Calculated properties

- zirconium iridium phosphide ZrIr5P [P4/mmm]: SG4 near-Fermi-level density of states (DOS, window half-width ≈ 0.4 eV) 0.607 states/eV per atom
- In6AsSb5 [P4mm], Sn(In) (next to 2 In and 8 Sb), 1 of 12 replaced: BEEF-vdW (remark: doubtful) near-Fermi-level density of states (DOS, window half-width ≈ 0.4 eV) 0.466 states/eV per atom
- LaYAg2 [Fm-3m]: DFT (r2SCAN) near-Fermi-level density of states (DOS, window half-width ≈ 0.4 eV) 0.843 states/eV per atom
- TaAlB [C2/c], C substituting for B, 1 in 10: hybrid DFT (HSE06) near-Fermi-level density of states (DOS, window half-width ≈ 0.4 eV) 0.255 states/eV per atom
- intermetallic Ti2Sn [P6_3/mmc]: DFT (LDA) near-Fermi-level density of states (DOS, window half-width ≈ 0.4 eV) 0.969 states/eV per atom
- Ba3ZrTa2O9 [P4/mmm]: r2SCAN-L near-Fermi-level density of states (DOS, window half-width ≈ 0.4 eV) 0.200 states/eV per atom
- zirconium titanium niobium nitride ZrTi3NbN5 [R3m], neutral Zr(Ti) (site 1 of 3), 40 atoms/cell: r2SCAN+D3(BJ)-ATM near-Fermi-level density of states (DOS, window half-width ≈ 0.4 eV) 0.379 states/eV per atom
- MgLaNi2Si2 [P-3m1], neutral Mg-on-La antisite, 24-atom cell: DFT (LDA) near-Fermi-level density of states (DOS, window half-width ≈ 0.4 eV) 0.539 states/eV per atom